First-principles data

tetragonal Rb2ZrCl4Br2 (101) (No. 87), 17.9 Å thick film | GAM | valence band maximum below the vacuum level: 6.6 eV
ScCrO4 (Cmcm), Mo substituting for Cr, 1 in 6 | AM05 | DOS near E_F (about ±0.4 eV): 0.346 states/eV per atom | near-E_F spin polarization: 93.26 % | total spin magnetic moment of the cell: 6 Bohr magnetons | maximum local spin moment: 1.134 Bohr magnetons
Sc2ZrO (P63/mmc), (11-20) surface, 6.3 Å film | HSE06 | theoretical energy band gap: 0.0 eV
Ga2Al3As5 (Cm), (010) surface, 4.0 Å film | PET-OMAD-S (machine-learned potential) | surface energy γ: 0.6 J/m^2